Computed values

rev-vdW-DF2//r2SCAN+rVV10 run on a-SiO2 (1.4 free OH nm⁻²), etch step (*O)3Si(OH) + HF(g) + H2O(g) → (*O)2SiF(OH) + *OH + H2O(g) (HF breaking the Si-O back bond, with H2O as the proton's relay), at the Si that starts bonded to O at 1.62, O at 1.64, O at 1.64 and O at 1.66 Å, whose 1.66 Å bond breaks, 1.45 nm² cell (remark: r2SCAN+rVV10 missed its lab check on barriers; a lower path may exist; one patch of a glass that a learned potential made; one site of one small amorphous model; the saddle covers only part of the step; the surface is metastable, as it has a lower form) finished: activation barrier (from the adsorbed state) = 0.59 eV, transition-state energy (relative to the separated reactants) = -0.58 eV, reverse barrier (from the adsorbed products) = 1.96 eV, overall barrier (largest rise from any state to a later one, desorption included) = 0.64 eV
HSE06-D3(BJ)//r2SCAN+rVV10 with a CCSD(T) cluster correction run on (110)-oriented silicon in which every top surface atom carries one H atom, etch step (*Si)SiF3 → *SiF + SiF2(g) (SiF2 leaving; once the site has reacted with 2 HF), 1.25 nm² cell (remark: r2SCAN+rVV10 missed its lab check on barriers; a lower path may exist) finished: activation barrier = 1.97 eV